H interstitial in amorphous In-W-Zn-O (In:W:Zn = 3:1:2), mean over O sites bonded to 1 In + 2 Zn
functional: r2SCAN
remark: a learned potential made the glass; not checked against measurements
energy relative to the average O site (charge +1): 0.15 eV